First-principles data

With AM05, we obtain for RuCoCuAl3 [Amm2] a density of states N(E) averaged over approximately EF ± 0.2 eV of 0.476 states/eV per atom, a spin polarization near the Fermi level of -8.15 % and a largest on-site spin moment of 0.303 μB.
Experiment gives AlFe3 (Fm-3m) an ordered moment of 2.14 μB (ordered bcc, for Fe, Fe site with eight Fe neighbours). With r2SCAN meta-GGA, we obtain for D03 AlFe3 a density of states N(E) averaged over approximately EF ± 0.2 eV of 0.953 states/eV per atom, an average electron speed at the Fermi level of 3.033 10⁵ m/s, a spin polarization near the Fermi level of -64.80 % and a largest on-site spin moment of 2.606 μB.
Calculations on AgCuO2 [C2/m] (-3% biaxial strain in the (001) plane) with PBE+rVV10L yield a density of states N(E) averaged over approximately EF ± 0.2 eV of 0.337 states/eV per atom, an average electron speed at the Fermi level of 2.094 10⁵ m/s, an E(ε) − E(0) of 10.05 meV/atom and a direction-averaged in-plane stress σip (positive for tension) of -4.129 GPa.
With RPBE, we obtain for Ni2GaAs [Pmc21] (+2% biaxial strain in the (001) plane, other dimensions held) a density of states N(E) averaged over approximately EF ± 0.2 eV of 0.381 states/eV per atom.
With AM05, we obtain for a 2D slab of Pt3Se4Te2 (biaxial in-plane strain ε = -1%) a density of states N(E) averaged over approximately EF ± 0.2 eV of 0.237 states/eV per atom, an E(ε) − E(0) of 1.769 meV/atom and a mean in-plane 2D stress (positive = tensile) of -2.336 N/m.
Calculations on Ag3Au3Sn2 [Pmm2] (external pressure of 5 GPa) with revPBE yield a density of states N(E) averaged over approximately EF ± 0.2 eV of 0.298 states/eV per atom.
With r²SCAN+rVV10, we obtain for beta-LiPb a density of states N(E) averaged over approximately EF ± 0.2 eV of 0.313 states/eV per atom and an average electron speed at the Fermi level of 15.32 10⁵ m/s.
With PBE+D3(BJ), we obtain for LuTaS2Se2 [Pm] (on the lattice of InTaS2Se2) (remark: doubtful) a density of states N(E) averaged over approximately EF ± 0.2 eV of 0.122 states/eV per atom.
Calculations on C2N3Nb2W3 [P-6m2] with SCAN yield a density of states N(E) averaged over approximately EF ± 0.2 eV of 0.232 states/eV per atom.
Calculations on CoFe4Ni [Amm2] (shear strain of +2.25% between the [010] and [100] directions) with DFT (PBE) yield a density of states N(E) averaged over approximately EF ± 0.2 eV of 0.922 states/eV per atom, a spin polarization near the Fermi level of -63.49 %, a largest on-site spin moment of 2.743 μB, an E(ε) − E(0) of 2.229 meV/atom and a shear stress τ of 2.690 GPa.
Calculations on MoN2Zr [P-6m2] with r²SCAN+D3(BJ)+SOC yield a density of states N(E) averaged over approximately EF ± 0.2 eV of 0.355 states/eV per atom and an average electron speed at the Fermi level of 2.563 10⁵ m/s.
With r2SCAN meta-GGA, we obtain for Co2IrNi [P3m1] a density of states N(E) averaged over approximately EF ± 0.2 eV of 0.858 states/eV per atom, an average electron speed at the Fermi level of 3.285 10⁵ m/s, a spin polarization near the Fermi level of -47.62 % and a largest on-site spin moment of 1.936 μB.